SrGe₂O₅ [P-1] by r²SCAN (remark: doubtful) -> hole eff. mass (directional harmonic avg.) 2.772 m_0
Li₈Ca₂As₃P [Pm] by LMBJ -> hole eff. mass (directional harmonic avg.) 0.443 m_0
ScSbO₄ [P2₁/c] by GGA-PBEsol -> hole eff. mass (directional harmonic avg.) 1.839 m_0, median optical excitation energy 7.885 eV
Zn₄MgSe₄Te [Cm] by GGA-PBEsol -> hole eff. mass (directional harmonic avg.) 0.269 m_0, Hill shear modulus 23.94 GPa, aggregate Young's modulus Y (VRH) 63.07 GPa, Poisson's ratio from the Hill-averaged bulk and shear moduli 0.317, longitudinal acoustic velocity (polycrystalline average) 4.224 km s⁻¹
MoWSe₂Te₂ [C2/m] by TASK -> hole eff. mass (directional harmonic avg.) 1.150 m_0
Al₂SiTe [I-42d] by LDA -> hole eff. mass (directional harmonic avg.) 0.236 m_0
GaYF₆ [Fm-3m] by HISS (remark: doubtful) -> hole eff. mass (directional harmonic avg.) 3.598 m_0
Zr2S3OI4 [P1] by LDA (remark: doubtful) -> hole eff. mass (directional harmonic avg.) 2.632 m_0
Ba5SrS3I6 [Cm] by r2SCAN+D3(BJ) -> hole eff. mass (directional harmonic avg.) 0.848 m_0, energy relative to the composition-weighted average of Sr₂SI₂ and Ba₂SI₂ in their R-3m forms 3.655 meV atom⁻¹
Ta₂AlLuO₈ [P2] by SCAN -> hole eff. mass (directional harmonic avg.) 1.738 m_0
Ca6SiGeN6 [R3] by GGA-PBEsol -> hole eff. mass (directional harmonic avg.) 1.201 m_0, Hill shear modulus 56.07 GPa, aggregate Young's modulus Y (VRH) 137.8 GPa, maximum phonon frequency at Γ (simulation cell) 740.9 cm^-1, energy relative to the composition-weighted average of Ca₃GeN₃ and Ca₃SiN₃ in their R-3 forms -5.844 meV atom⁻¹, Poisson's ratio from the Hill-averaged bulk and shear moduli 0.229
Lu₂YFr₃S₆ [C2/m] by HISS -> hole eff. mass (directional harmonic avg.) 0.662 m_0, Hill shear modulus 29.34 GPa, aggregate Young's modulus Y (VRH) 73.06 GPa, maximum phonon frequency at Γ (simulation cell) 283.3 cm^-1, energy relative to the composition-weighted average of FrLuS₂ and FrYS₂ in their R-3m forms 0.610 meV atom⁻¹, Poisson's ratio from the Hill-averaged bulk and shear moduli 0.245
Rb2AgRhCl6 [P-3m1] by GGA-PBEsol -> hole eff. mass (directional harmonic avg.) 2.173 m_0, Hill shear modulus 5.22 GPa, aggregate Young's modulus Y (VRH) 13.73 GPa, elastic stiffness c11 26.60 GPa, elastic stiffness c12 8.70 GPa
CrPS3Te [C2/m], sheet, 1 layer by LDA (remark: doubtful) -> hole eff. mass (directional harmonic avg.) 2.433 m_0
AlNaI₄ [I-4] by MS1 -> hole eff. mass (directional harmonic avg.) 2.387 m_0
Ca₂Sr₄SSe₃Te₂ [C2/m] by r²SCAN -> hole eff. mass (directional harmonic avg.) 0.443 m_0, energy relative to the composition-weighted average of Ca₆SSe₃Te₂ and Sr₆SSe₃Te₂ in their C2/m forms 30.07 meV atom⁻¹